Relaxed structures from a DFT study of the reaction Mg(C5H5)2(g) + H* → MgC5H5* + C5H6(g) (exchange with a surface group; the molecule's C atom bonds to the surface group's H atom, and the rest of the molecule stays on the surface) at a surface N atom on H-covered AlN(000-1)

They can include metastable forms and reference structures, such as a clean host or a free molecule. Learned potentials proposed many of the starting structures, and made any amorphous part.

A slab (Al48C10H37MgN51), relaxed in r2SCAN+rVV10 with the first 45 atoms held:
147
Lattice="10.7519 0 0 -5.3759 9.3114 0 0 0 30" pbc="T T F"
H 0.842 0.057 6
H 2.317 0.795 6
H 7.594 2.252 6
H 6.218 3.161 6
H 7.692 3.899 6
H 2.218 5.356 6
H 0.842 6.265 6
H 2.317 7.003 6
H -3.158 8.459 6
N 1.792 0 6.337
N 7.168 3.104 6.337
N 1.792 6.208 6.337
H 7.168 0 6.707
H -0.896 1.552 6.707
H 4.48 1.552 6.707
H 1.792 3.104 6.707
H -0.896 4.656 6.707
H 4.48 4.656 6.707
H -3.584 6.208 6.707
H -0.896 7.76 6.707
H 4.48 7.76 6.707
Al 1.792 0 8.287
Al 7.168 0 8.287
Al -0.896 1.552 8.287
Al 4.48 1.552 8.287
Al 1.792 3.104 8.287
Al 7.168 3.104 8.287
Al -0.896 4.656 8.287
Al 4.48 4.656 8.287
Al -3.584 6.208 8.287
Al 1.792 6.208 8.287
Al -0.896 7.76 8.287
Al 4.48 7.76 8.287
N 3.584 0 8.875
N 8.96 0 8.875
N 0.896 1.552 8.875
N 6.272 1.552 8.875
N -1.792 3.104 8.875
N 3.584 3.104 8.875
N 0.896 4.656 8.875
N 6.272 4.656 8.875
N -1.792 6.208 8.875
N 3.584 6.208 8.875
N -4.48 7.76 8.875
N 0.896 7.76 8.875
Al 8.961 0 10.75
Al -1.792 6.208 10.749
Al 3.582 0 10.759
Al 0.897 1.55 10.757
Al 6.275 1.557 10.766
Al 3.584 3.103 10.751
Al 8.954 3.104 10.765
Al 0.898 4.661 10.765
Al 6.275 4.651 10.765
Al 3.578 6.208 10.766
Al -4.479 7.762 10.759
Al 0.899 7.754 10.764
N 1.792 0.001 11.379
N 4.478 1.548 11.374
N -0.892 1.552 11.372
N 1.79 3.1 11.373
N 7.169 3.104 11.394
N -0.897 4.657 11.371
N 4.48 4.654 11.366
N -3.583 6.211 11.373
N 1.791 6.207 11.394
N -0.899 7.761 11.374
N 4.484 7.761 11.373
N 1.793 9.31 11.366
Al 7.156 0.001 13.243
Al -0.893 1.558 13.248
Al 1.786 3.103 13.25
Al -0.889 4.646 13.248
Al 4.485 4.665 13.243
Al 4.483 1.546 13.253
Al 7.169 3.104 13.296
Al 1.792 6.207 13.295
Al 7.163 6.208 13.251
Al -0.894 7.763 13.25
Al 4.483 7.755 13.251
Al -3.584 9.31 13.257
N 8.957 0.004 13.87
N 0.897 1.546 13.89
N 6.263 1.536 13.866
N -1.77 3.101 13.875
N 3.583 3.106 13.868
N 0.888 4.636 13.872
N 6.265 4.674 13.869
N -1.789 6.205 13.885
N 3.602 6.209 13.863
N -4.474 7.764 13.882
N 0.883 7.777 13.873
N -1.799 9.306 13.886
Al 3.592 3.109 15.734
Al -1.787 6.197 15.749
Al 3.574 9.308 15.733
Al 3.547 0.003 15.764
Al 0.917 1.52 15.766
Al 6.299 1.608 15.763
Al 8.893 3.104 15.769
Al 6.301 4.6 15.765
Al 0.934 4.71 15.768
Al 3.524 6.211 15.761
Al 0.933 7.704 15.767
Al -4.465 7.79 15.76
N 7.162 0.002 16.333
N 4.474 1.546 16.295
N 9.858 1.547 16.341
N 1.794 3.098 16.325
N 7.167 3.104 16.29
N -0.889 4.648 16.341
N 4.482 4.662 16.319
N -3.58 6.212 16.329
N 1.794 6.208 16.29
N -0.9 7.759 16.344
N 4.485 7.77 16.294
N -3.585 9.31 16.433
H 4.49 1.591 17.325
H 1.866 3.101 17.349
H 4.47 4.651 17.342
H 4.451 7.742 17.324
H 7.178 0.004 17.356
H 9.809 1.529 17.364
H -0.882 4.652 17.364
H 7.122 6.208 17.353
H -0.865 7.758 17.367
Mg 1.764 0.016 18.478
H 5.558 2.89 18.942
H 3.283 6.531 18.96
H 3.098 3.967 19.155
H 5.727 5.43 19.176
C 4.661 2.383 19.278
C 4.185 7.031 19.292
C 3.369 2.937 19.354
C 5.47 6.464 19.371
C 4.595 1.043 19.683
C 4.268 8.374 19.685
H 5.429 0.36 19.773
C 2.487 1.948 19.824
C 6.365 7.446 19.831
H 3.442 9.069 19.771
C 3.256 0.749 20.035
C 5.609 8.655 20.034
H 1.483 2.133 20.187
H -3.386 7.251 20.199
H 0.545 0.175 20.657
H -2.42 9.233 20.668

A slab (Al48C10H37MgN51), relaxed in r2SCAN+rVV10 with the first 45 atoms held:
147
Lattice="10.7519 0 0 -5.3759 9.3114 0 0 0 30" pbc="T T F"
H 0.842 0.057 6
H 2.317 0.795 6
H 7.594 2.252 6
H 6.218 3.161 6
H 7.692 3.899 6
H 2.218 5.356 6
H 0.842 6.265 6
H 2.317 7.003 6
H -3.158 8.459 6
N 1.792 0 6.337
N 7.168 3.104 6.337
N 1.792 6.208 6.337
H 7.168 0 6.707
H -0.896 1.552 6.707
H 4.48 1.552 6.707
H 1.792 3.104 6.707
H -0.896 4.656 6.707
H 4.48 4.656 6.707
H -3.584 6.208 6.707
H -0.896 7.76 6.707
H 4.48 7.76 6.707
Al 1.792 0 8.287
Al 7.168 0 8.287
Al -0.896 1.552 8.287
Al 4.48 1.552 8.287
Al 1.792 3.104 8.287
Al 7.168 3.104 8.287
Al -0.896 4.656 8.287
Al 4.48 4.656 8.287
Al -3.584 6.208 8.287
Al 1.792 6.208 8.287
Al -0.896 7.76 8.287
Al 4.48 7.76 8.287
N 3.584 0 8.875
N 8.96 0 8.875
N 0.896 1.552 8.875
N 6.272 1.552 8.875
N -1.792 3.104 8.875
N 3.584 3.104 8.875
N 0.896 4.656 8.875
N 6.272 4.656 8.875
N -1.792 6.208 8.875
N 3.584 6.208 8.875
N -4.48 7.76 8.875
N 0.896 7.76 8.875
Al 8.961 0 10.75
Al -1.793 6.209 10.75
Al 3.581 0 10.757
Al 0.898 1.549 10.759
Al 6.274 1.556 10.764
Al 3.582 3.102 10.751
Al 8.954 3.102 10.764
Al 0.9 4.66 10.766
Al 6.275 4.651 10.765
Al 3.578 6.208 10.764
Al -4.479 7.762 10.759
Al 0.899 7.755 10.764
N 1.793 0 11.384
N 7.17 0 11.369
N 4.478 1.547 11.375
N -0.892 1.55 11.375
N 1.79 3.098 11.375
N 7.169 3.102 11.392
N -0.898 4.656 11.363
N 4.478 4.655 11.363
N -3.586 6.212 11.373
N 1.792 6.209 11.392
N -0.898 7.764 11.372
N 4.484 7.762 11.375
Al 7.155 0.002 13.245
Al -0.888 4.644 13.238
Al 4.484 4.663 13.239
Al -0.894 7.769 13.248
Al 1.791 -0.001 13.264
Al 4.481 1.545 13.253
Al -0.89 1.556 13.252
Al 1.785 3.099 13.256
Al 7.168 3.101 13.292
Al 1.791 6.209 13.292
Al 7.16 6.209 13.252
Al 4.485 7.756 13.252
N 8.956 0.002 13.88
N 0.896 1.539 13.897
N 6.259 1.535 13.875
N -1.771 3.101 13.871
N 3.587 3.104 13.865
N 0.887 4.641 13.859
N 6.263 4.669 13.857
N -1.786 6.206 13.862
N 3.605 6.211 13.866
N -4.478 7.767 13.897
N 0.882 7.779 13.869
N -1.8 9.31 13.902
Al 8.947 0.004 15.74
Al 3.582 3.112 15.731
Al 6.301 4.593 15.747
Al -1.781 6.196 15.717
Al 3.537 0.005 15.786
Al 0.923 1.516 15.784
Al 6.299 1.611 15.772
Al 8.896 3.106 15.766
Al 0.935 4.706 15.755
Al 3.518 6.205 15.759
Al 0.928 7.704 15.761
Al -4.456 7.797 15.782
N 7.158 0.001 16.339
N 9.856 1.548 16.345
N 4.475 1.554 16.333
N 1.793 3.098 16.284
N 7.17 3.105 16.291
N -0.889 4.652 16.325
N 4.486 4.663 16.316
N -3.576 6.198 16.277
N 1.79 6.21 16.28
N -0.902 7.756 16.337
N 4.476 7.767 16.331
N -3.584 9.309 16.479
H 1.811 3.158 17.313
H 4.448 4.605 17.336
H -0.867 4.652 17.348
H -3.554 6.175 17.294
H 7.164 0.003 17.361
H 4.435 1.635 17.355
H 9.84 1.576 17.368
H -0.891 7.709 17.359
H 4.453 7.768 17.353
H 5.671 6.491 18.589
Mg -3.556 9.296 18.589
H 2.639 5.092 18.867
H -2.388 6.312 18.866
C 2.484 4.063 19.167
C 6.295 7.1 19.227
C 3.47 3.077 19.328
H 4.542 3.222 19.263
C 1.229 3.48 19.414
H 0.275 3.993 19.403
C -3.049 7.003 19.374
C 2.837 1.873 19.707
C 1.424 2.131 19.764
H 3.35 1.047 20.183
H 0.675 1.511 20.239
C 5.824 8.038 20.177
C -2.662 7.871 20.42
H 4.788 8.297 20.35
H -1.656 7.997 20.794
C -3.819 8.499 20.921
H -3.846 9.225 21.718

A slab (Al48C10H37MgN51), relaxed in r2SCAN+rVV10 with the first 45 atoms held:
147
Lattice="10.7519 0 0 -5.3759 9.3114 0 0 0 30" pbc="T T F"
H 0.842 0.057 6
H 2.317 0.795 6
H 7.594 2.252 6
H 6.218 3.161 6
H 7.692 3.899 6
H 2.218 5.356 6
H 0.842 6.265 6
H 2.317 7.003 6
H -3.158 8.459 6
N 1.792 0 6.337
N 7.168 3.104 6.337
N 1.792 6.208 6.337
H 7.168 0 6.707
H -0.896 1.552 6.707
H 4.48 1.552 6.707
H 1.792 3.104 6.707
H -0.896 4.656 6.707
H 4.48 4.656 6.707
H -3.584 6.208 6.707
H -0.896 7.76 6.707
H 4.48 7.76 6.707
Al 1.792 0 8.287
Al 7.168 0 8.287
Al -0.896 1.552 8.287
Al 4.48 1.552 8.287
Al 1.792 3.104 8.287
Al 7.168 3.104 8.287
Al -0.896 4.656 8.287
Al 4.48 4.656 8.287
Al -3.584 6.208 8.287
Al 1.792 6.208 8.287
Al -0.896 7.76 8.287
Al 4.48 7.76 8.287
N 3.584 0 8.875
N 8.96 0 8.875
N 0.896 1.552 8.875
N 6.272 1.552 8.875
N -1.792 3.104 8.875
N 3.584 3.104 8.875
N 0.896 4.656 8.875
N 6.272 4.656 8.875
N -1.792 6.208 8.875
N 3.584 6.208 8.875
N -4.48 7.76 8.875
N 0.896 7.76 8.875
Al 0.9 1.548 10.766
Al 6.275 1.557 10.765
Al 3.583 3.106 10.751
Al 8.954 3.105 10.764
Al 0.898 4.659 10.76
Al 6.275 4.652 10.764
Al -1.79 6.208 10.75
Al 3.581 6.208 10.757
Al -4.476 7.764 10.765
Al 0.898 7.757 10.759
Al -1.798 9.31 10.764
Al 3.583 9.31 10.75
N 4.478 1.553 11.363
N 9.854 1.552 11.364
N 1.791 3.109 11.374
N 7.168 3.106 11.392
N -0.892 4.658 11.375
N 4.478 4.661 11.374
N -3.581 6.207 11.37
N 1.793 6.209 11.384
N -0.892 7.758 11.376
N 4.477 7.755 11.373
N -3.583 9.31 11.393
N 1.79 9.307 11.374
Al 4.485 1.544 13.238
Al -0.888 1.563 13.239
Al 7.158 6.207 13.246
Al 4.481 7.749 13.25
Al 1.792 0 13.294
Al 1.785 3.108 13.255
Al 7.168 3.107 13.292
Al -0.89 4.652 13.254
Al 4.482 4.665 13.252
Al 1.791 6.207 13.265
Al -0.89 7.763 13.253
Al 1.784 9.309 13.252
N 8.965 0 13.862
N 6.263 1.538 13.858
N 0.888 1.568 13.859
N -1.773 3.107 13.868
N 3.59 3.104 13.864
N 0.897 4.667 13.894
N 6.259 4.674 13.875
N -1.795 6.208 13.884
N 3.576 6.207 13.906
N 6.259 7.74 13.868
N 0.898 7.752 13.898
N -1.769 9.309 13.868
Al 8.971 0.013 15.718
Al 6.302 1.616 15.748
Al 3.583 3.096 15.726
Al -1.802 6.204 15.747
Al 3.518 0.004 15.761
Al 0.933 1.504 15.757
Al 8.897 3.103 15.764
Al 6.303 4.599 15.77
Al 0.919 4.688 15.782
Al 3.531 6.205 15.791
Al 0.921 7.722 15.782
Al -4.447 7.816 15.759
N 7.174 0.01 16.279
N 4.485 1.549 16.324
N -0.891 1.554 16.316
N 1.799 3.111 16.283
N 7.168 3.104 16.289
N -0.897 4.66 16.336
N 4.474 4.653 16.344
N 7.159 6.209 16.339
N -0.896 7.757 16.342
N 4.476 7.761 16.331
N -3.584 9.309 16.277
N 1.785 6.207 16.479
H 7.199 0.035 17.296
H -0.855 1.58 17.338
H 4.457 1.586 17.346
H 1.817 3.049 17.312
H -0.882 4.605 17.36
H 4.467 4.587 17.366
H -3.584 6.21 17.362
H -0.921 7.771 17.365
H 4.483 7.799 17.353
Mg 1.716 6.198 18.592
H 3.215 9.015 18.706
H 0.499 9.148 18.756
H 1.12 1.052 18.872
C 1.224 2.088 19.168
H -0.872 2.831 19.248
C 0.192 3.024 19.32
C 2.545 8.401 19.292
C 1.129 8.475 19.322
H 3.427 2.27 19.423
C 2.449 2.735 19.42
C 0.76 4.261 19.693
C 2.185 4.074 19.761
H 2.897 4.733 20.242
H 0.201 5.064 20.157
C 2.954 7.476 20.282
C 0.673 7.603 20.339
H 3.976 7.233 20.535
H -0.357 7.461 20.632
C 1.797 6.999 20.936
H 1.775 6.274 21.735

A slab (Al48C5H31MgN51), relaxed in r2SCAN+rVV10 with the first 45 atoms held:
136
Lattice="10.7519 0 0 -5.3759 9.3114 0 0 0 30" pbc="T T F"
H 0.842 0.057 6
H 2.317 0.795 6
H 7.594 2.252 6
H 6.218 3.161 6
H 7.692 3.899 6
H 2.218 5.356 6
H 0.842 6.265 6
H 2.317 7.003 6
H -3.158 8.459 6
N 1.792 0 6.337
N 7.168 3.104 6.337
N 1.792 6.208 6.337
H 7.168 0 6.707
H -0.896 1.552 6.707
H 4.48 1.552 6.707
H 1.792 3.104 6.707
H -0.896 4.656 6.707
H 4.48 4.656 6.707
H -3.584 6.208 6.707
H -0.896 7.76 6.707
H 4.48 7.76 6.707
Al 1.792 0 8.287
Al 7.168 0 8.287
Al -0.896 1.552 8.287
Al 4.48 1.552 8.287
Al 1.792 3.104 8.287
Al 7.168 3.104 8.287
Al -0.896 4.656 8.287
Al 4.48 4.656 8.287
Al -3.584 6.208 8.287
Al 1.792 6.208 8.287
Al -0.896 7.76 8.287
Al 4.48 7.76 8.287
N 3.584 0 8.875
N 8.96 0 8.875
N 0.896 1.552 8.875
N 6.272 1.552 8.875
N -1.792 3.104 8.875
N 3.584 3.104 8.875
N 0.896 4.656 8.875
N 6.272 4.656 8.875
N -1.792 6.208 8.875
N 3.584 6.208 8.875
N -4.48 7.76 8.875
N 0.896 7.76 8.875
Al 3.584 3.106 10.75
Al 3.582 9.308 10.746
Al 0.898 1.551 10.762
Al 6.275 1.557 10.763
Al 8.952 3.109 10.762
Al 0.9 4.662 10.766
Al 6.274 4.654 10.766
Al -1.792 6.207 10.753
Al 3.577 6.208 10.769
Al 0.9 7.75 10.766
Al -4.478 7.76 10.757
Al -1.793 9.31 10.757
N 4.479 1.55 11.367
N 9.848 1.552 11.353
N 1.794 3.106 11.369
N 7.165 3.107 11.393
N -0.895 4.657 11.377
N 4.481 4.657 11.372
N -3.584 6.212 11.382
N 1.793 6.206 11.405
N -0.897 7.759 11.374
N 4.486 7.76 11.378
N -3.581 9.306 11.373
N 1.791 9.309 11.368
Al 4.485 1.551 13.241
Al 9.839 1.558 13.22
Al -0.889 7.761 13.249
Al 1.776 9.304 13.243
Al 1.789 3.114 13.251
Al 7.165 3.111 13.29
Al -0.878 4.645 13.26
Al 4.488 4.667 13.251
Al 1.789 6.195 13.315
Al 7.162 6.215 13.263
Al 4.49 7.753 13.257
Al -3.583 9.306 13.25
N 0.876 1.546 13.798
N 3.589 0.002 13.874
N 6.263 1.537 13.865
N -1.779 3.102 13.869
N 3.596 3.104 13.868
N 0.891 4.631 13.905
N 6.266 4.679 13.881
N -1.789 6.206 13.887
N 3.607 6.212 13.882
N -4.474 7.77 13.913
N 0.884 7.771 13.881
N 3.577 9.309 13.869
Al 0.891 1.565 15.644
Al 6.301 1.614 15.748
Al 3.535 3.122 15.741
Al -1.778 6.19 15.747
Al -1.834 9.308 15.745
Al 3.566 9.31 15.726
Al 8.883 3.109 15.761
Al 6.296 4.61 15.775
Al 3.52 6.209 15.777
Al 0.929 7.681 15.773
Al -4.439 7.852 15.81
Al 0.974 4.625 15.852
N 9.844 1.549 16.291
N 4.472 1.554 16.35
N 7.157 3.107 16.302
N 4.478 4.66 16.335
N 1.795 6.191 16.311
N -0.904 7.76 16.339
N 4.485 7.776 16.349
N 1.775 9.309 16.329
N 1.799 0.093 16.381
N 1.801 3.011 16.377
N -0.893 4.639 16.351
N -3.578 6.231 16.352
H -0.867 1.557 17.313
H 7.17 0.006 17.351
H 4.621 1.584 17.363
H -0.916 4.629 17.374
H 4.437 4.628 17.356
H -3.558 6.199 17.375
H -0.91 7.76 17.361
H 4.442 7.785 17.37
Mg 2.204 1.575 17.888
H 4.546 2.711 19.579
H 4.239 0.039 19.659
C 3.448 0.771 19.748
C 3.61 2.183 19.708
C 2.345 2.774 19.922
H 2.133 3.833 19.932
C 2.083 0.496 19.987
C 1.397 1.734 20.086
H -3.735 8.826 20.08
H 0.345 1.862 20.299

A slab (Al48C5H31MgN51), relaxed in r2SCAN+rVV10 with the first 45 atoms held:
136
Lattice="10.7519 0 0 -5.3759 9.3114 0 0 0 30" pbc="T T F"
H 0.842 0.057 6
H 2.317 0.795 6
H 7.594 2.252 6
H 6.218 3.161 6
H 7.692 3.899 6
H 2.218 5.356 6
H 0.842 6.265 6
H 2.317 7.003 6
H -3.158 8.459 6
N 1.792 0 6.337
N 7.168 3.104 6.337
N 1.792 6.208 6.337
H 7.168 0 6.707
H -0.896 1.552 6.707
H 4.48 1.552 6.707
H 1.792 3.104 6.707
H -0.896 4.656 6.707
H 4.48 4.656 6.707
H -3.584 6.208 6.707
H -0.896 7.76 6.707
H 4.48 7.76 6.707
Al 1.792 0 8.287
Al 7.168 0 8.287
Al -0.896 1.552 8.287
Al 4.48 1.552 8.287
Al 1.792 3.104 8.287
Al 7.168 3.104 8.287
Al -0.896 4.656 8.287
Al 4.48 4.656 8.287
Al -3.584 6.208 8.287
Al 1.792 6.208 8.287
Al -0.896 7.76 8.287
Al 4.48 7.76 8.287
N 3.584 0 8.875
N 8.96 0 8.875
N 0.896 1.552 8.875
N 6.272 1.552 8.875
N -1.792 3.104 8.875
N 3.584 3.104 8.875
N 0.896 4.656 8.875
N 6.272 4.656 8.875
N -1.792 6.208 8.875
N 3.584 6.208 8.875
N -4.48 7.76 8.875
N 0.896 7.76 8.875
Al 3.584 3.102 10.749
Al -1.794 6.211 10.746
Al 3.577 0 10.769
Al 8.96 0.001 10.753
Al 0.9 1.546 10.766
Al 6.274 1.554 10.766
Al 8.952 3.099 10.761
Al 0.898 4.656 10.762
Al 6.275 4.651 10.763
Al 3.583 6.209 10.756
Al -4.476 7.769 10.766
Al 0.898 7.759 10.757
N 1.793 0.002 11.406
N -0.895 1.55 11.377
N 4.481 1.55 11.372
N 1.794 3.102 11.369
N 7.165 3.101 11.393
N -0.904 4.656 11.354
N 4.479 4.658 11.367
N -3.585 6.21 11.368
N 1.795 6.213 11.373
N -0.89 7.759 11.378
N 4.479 7.76 11.374
N 1.792 9.307 11.382
Al -0.913 4.65 13.22
Al 4.485 4.656 13.241
Al 1.793 6.213 13.25
Al 7.152 6.215 13.243
Al 4.487 7.758 13.249
Al 1.789 0.013 13.315
Al 4.488 1.541 13.251
Al -0.878 1.563 13.259
Al 1.789 3.094 13.251
Al 7.165 3.096 13.29
Al -0.886 7.767 13.257
Al 1.786 9.304 13.263
N 0.876 4.662 13.798
N 8.963 0.002 13.887
N 6.266 1.529 13.882
N 0.891 1.576 13.905
N -1.779 3.106 13.869
N 3.596 3.104 13.869
N 6.263 4.671 13.865
N -1.799 6.21 13.869
N 3.589 6.206 13.875
N 0.902 7.75 13.913
N 6.259 7.748 13.881
N -1.769 9.307 13.883
Al 0.891 4.643 15.644
Al 8.974 0.018 15.747
Al 3.535 3.086 15.741
Al 6.301 4.594 15.749
Al -1.81 6.209 15.726
Al 3.542 6.212 15.745
Al 3.52 0 15.777
Al 6.296 1.598 15.776
Al 8.884 3.099 15.761
Al 0.937 7.668 15.809
Al -4.447 7.839 15.772
Al 0.974 1.583 15.853
N 1.794 0.017 16.311
N 4.478 1.548 16.336
N 7.157 3.1 16.303
N -0.908 4.659 16.292
N 7.152 6.21 16.329
N -0.892 7.743 16.348
N 4.472 7.759 16.339
N -0.893 1.569 16.352
N 1.801 3.198 16.377
N 4.472 4.654 16.351
N 1.798 6.115 16.381
N 1.798 9.288 16.354
H -0.867 4.651 17.314
H 7.194 0.007 17.376
H 4.438 1.579 17.357
H 9.835 1.579 17.374
H 4.621 4.625 17.364
H 7.17 6.201 17.351
H -0.934 7.734 17.37
H 4.466 7.76 17.361
Mg 2.202 4.639 17.888
H 4.561 3.542 19.575
C 3.617 4.054 19.707
H 4.208 6.209 19.662
C 3.431 5.462 19.75
H 2.168 2.378 19.927
C 2.362 3.44 19.919
C 2.062 5.714 19.99
C 1.397 4.465 20.085
H 1.603 6.687 20.084
H 0.346 4.318 20.294

A slab (Al48C5H31MgN51), relaxed in r2SCAN+rVV10 with the first 45 atoms held:
136
Lattice="10.7519 0 0 -5.3759 9.3114 0 0 0 30" pbc="T T F"
H 0.842 0.057 6
H 2.317 0.795 6
H 7.594 2.252 6
H 6.218 3.161 6
H 7.692 3.899 6
H 2.218 5.356 6
H 0.842 6.265 6
H 2.317 7.003 6
H -3.158 8.459 6
N 1.792 0 6.337
N 7.168 3.104 6.337
N 1.792 6.208 6.337
H 7.168 0 6.707
H -0.896 1.552 6.707
H 4.48 1.552 6.707
H 1.792 3.104 6.707
H -0.896 4.656 6.707
H 4.48 4.656 6.707
H -3.584 6.208 6.707
H -0.896 7.76 6.707
H 4.48 7.76 6.707
Al 1.792 0 8.287
Al 7.168 0 8.287
Al -0.896 1.552 8.287
Al 4.48 1.552 8.287
Al 1.792 3.104 8.287
Al 7.168 3.104 8.287
Al -0.896 4.656 8.287
Al 4.48 4.656 8.287
Al -3.584 6.208 8.287
Al 1.792 6.208 8.287
Al -0.896 7.76 8.287
Al 4.48 7.76 8.287
N 3.584 0 8.875
N 8.96 0 8.875
N 0.896 1.552 8.875
N 6.272 1.552 8.875
N -1.792 3.104 8.875
N 3.584 3.104 8.875
N 0.896 4.656 8.875
N 6.272 4.656 8.875
N -1.792 6.208 8.875
N 3.584 6.208 8.875
N -4.48 7.76 8.875
N 0.896 7.76 8.875
Al 3.584 3.106 10.749
Al 3.582 9.308 10.746
Al 0.898 1.551 10.762
Al 6.275 1.557 10.763
Al 8.952 3.109 10.762
Al 0.9 4.662 10.766
Al 6.274 4.654 10.766
Al -1.792 6.206 10.753
Al 3.577 6.208 10.769
Al 0.9 7.75 10.766
Al -4.478 7.76 10.757
Al -1.793 9.31 10.756
N 4.479 1.55 11.368
N 9.848 1.552 11.354
N 1.794 3.106 11.369
N 7.165 3.106 11.393
N -0.895 4.657 11.377
N 4.481 4.657 11.372
N -3.584 6.212 11.382
N 1.793 6.206 11.406
N -0.897 7.759 11.374
N 4.486 7.76 11.378
N -3.581 9.306 11.373
N 1.791 9.309 11.368
Al 4.485 1.551 13.242
Al 9.839 1.558 13.22
Al -0.89 7.761 13.249
Al -3.583 9.306 13.25
Al 1.776 9.304 13.243
Al 1.789 3.113 13.251
Al 7.165 3.111 13.29
Al -0.878 4.645 13.259
Al 4.488 4.667 13.251
Al 1.789 6.195 13.316
Al 7.162 6.215 13.263
Al 4.49 7.752 13.256
N 0.876 1.546 13.798
N 3.589 0.002 13.875
N 6.263 1.537 13.866
N -1.779 3.102 13.869
N 3.596 3.104 13.87
N 0.891 4.631 13.905
N 6.266 4.679 13.882
N -1.789 6.206 13.888
N 3.607 6.212 13.883
N -4.474 7.769 13.913
N 0.883 7.771 13.88
N 3.577 9.309 13.869
Al 0.891 1.565 15.643
Al 6.301 1.614 15.75
Al 3.534 3.121 15.742
Al -1.777 6.19 15.747
Al -1.835 9.309 15.747
Al 3.567 9.31 15.725
Al 8.884 3.109 15.761
Al 6.296 4.61 15.775
Al 3.521 6.208 15.777
Al 0.928 7.681 15.771
Al -4.438 7.851 15.809
Al 0.974 4.625 15.853
N 9.844 1.549 16.292
N 7.158 3.107 16.303
N 4.478 4.66 16.336
N 1.794 6.192 16.308
N -0.904 7.761 16.34
N 4.485 7.776 16.349
N 1.776 9.309 16.328
N 1.798 0.093 16.381
N 4.472 1.554 16.352
N 1.801 3.01 16.379
N -0.892 4.639 16.353
N -3.579 6.231 16.351
H -0.867 1.556 17.314
H 7.171 0.004 17.35
H 4.615 1.585 17.367
H -0.914 4.629 17.375
H 4.44 4.628 17.358
H -3.559 6.202 17.374
H -0.908 7.761 17.362
H 4.443 7.785 17.371
Mg 2.188 1.565 17.896
H 4.753 1.873 19.65
C 3.686 1.726 19.744
C 3.02 0.477 19.845
H 2.905 3.814 19.839
H -1.887 8.815 19.816
C 2.717 2.751 19.872
C 1.642 0.732 20.037
C 1.455 2.138 20.052
H 0.516 2.653 20.2
H -4.505 9.299 20.171

A slab (Al48C5H31MgN51), relaxed in r2SCAN+rVV10 with the first 45 atoms held:
136
Lattice="10.7519 0 0 -5.3759 9.3114 0 0 0 30" pbc="T T F"
H 0.842 0.057 6
H 2.317 0.795 6
H 7.594 2.252 6
H 6.218 3.161 6
H 7.692 3.899 6
H 2.218 5.356 6
H 0.842 6.265 6
H 2.317 7.003 6
H -3.158 8.459 6
N 1.792 0 6.337
N 7.168 3.104 6.337
N 1.792 6.208 6.337
H 7.168 0 6.707
H -0.896 1.552 6.707
H 4.48 1.552 6.707
H 1.792 3.104 6.707
H -0.896 4.656 6.707
H 4.48 4.656 6.707
H -3.584 6.208 6.707
H -0.896 7.76 6.707
H 4.48 7.76 6.707
Al 1.792 0 8.287
Al 7.168 0 8.287
Al -0.896 1.552 8.287
Al 4.48 1.552 8.287
Al 1.792 3.104 8.287
Al 7.168 3.104 8.287
Al -0.896 4.656 8.287
Al 4.48 4.656 8.287
Al -3.584 6.208 8.287
Al 1.792 6.208 8.287
Al -0.896 7.76 8.287
Al 4.48 7.76 8.287
N 3.584 0 8.875
N 8.96 0 8.875
N 0.896 1.552 8.875
N 6.272 1.552 8.875
N -1.792 3.104 8.875
N 3.584 3.104 8.875
N 0.896 4.656 8.875
N 6.272 4.656 8.875
N -1.792 6.208 8.875
N 3.584 6.208 8.875
N -4.48 7.76 8.875
N 0.896 7.76 8.875
Al 3.584 3.106 10.75
Al 3.582 9.308 10.746
Al 0.898 1.551 10.762
Al 6.275 1.557 10.763
Al 8.952 3.109 10.762
Al 0.9 4.662 10.766
Al 6.274 4.654 10.766
Al -1.792 6.206 10.753
Al 3.577 6.208 10.769
Al 0.9 7.75 10.766
Al -4.478 7.76 10.757
Al -1.793 9.31 10.756
N 4.479 1.55 11.367
N 9.848 1.552 11.353
N 1.794 3.106 11.369
N 7.166 3.106 11.393
N -0.895 4.657 11.376
N 4.481 4.657 11.372
N -3.584 6.212 11.382
N 1.793 6.206 11.405
N -0.897 7.759 11.374
N 4.486 7.76 11.378
N -3.581 9.306 11.373
N 1.791 9.309 11.368
Al 4.485 1.551 13.241
Al 9.838 1.558 13.22
Al -0.889 7.761 13.249
Al -3.583 9.306 13.25
Al 1.776 9.304 13.243
Al 1.789 3.113 13.25
Al 7.165 3.111 13.29
Al -0.878 4.645 13.259
Al 4.488 4.667 13.25
Al 1.789 6.195 13.315
Al 7.162 6.215 13.263
Al 4.49 7.753 13.257
N 0.876 1.546 13.797
N 3.589 0.001 13.874
N 6.263 1.537 13.864
N -1.779 3.102 13.868
N 3.596 3.104 13.868
N 0.891 4.631 13.904
N 6.266 4.679 13.881
N -1.789 6.206 13.887
N 3.607 6.212 13.882
N -4.474 7.77 13.913
N 0.884 7.771 13.88
N 3.577 9.309 13.869
Al 0.891 1.565 15.643
Al 6.301 1.614 15.748
Al 3.535 3.122 15.741
Al -1.777 6.19 15.746
Al -1.834 9.308 15.745
Al 3.566 9.31 15.725
Al 8.883 3.108 15.76
Al 6.296 4.61 15.775
Al 3.521 6.208 15.777
Al 0.929 7.68 15.772
Al -4.439 7.852 15.809
Al 0.974 4.625 15.852
N 9.844 1.549 16.291
N 7.157 3.107 16.301
N 4.478 4.66 16.335
N 1.795 6.191 16.31
N -0.904 7.76 16.338
N 4.485 7.776 16.349
N 1.776 9.309 16.328
N 1.798 0.093 16.381
N 4.472 1.553 16.35
N 1.801 3.01 16.376
N -0.893 4.639 16.351
N -3.578 6.231 16.351
H -0.867 1.557 17.313
H 7.17 0.007 17.35
H 4.621 1.583 17.364
H -0.917 4.629 17.373
H 4.438 4.628 17.357
H -3.557 6.2 17.373
H -0.91 7.759 17.36
H 4.443 7.786 17.371
Mg 2.199 1.57 17.888
H 4.536 2.695 19.581
H 4.218 0.024 19.671
C 3.598 2.172 19.709
C 3.431 0.761 19.755
C 2.335 2.769 19.917
H 2.128 3.829 19.925
C 2.064 0.492 19.992
C 1.382 1.732 20.083
H -3.759 8.825 20.09
H 0.33 1.866 20.289
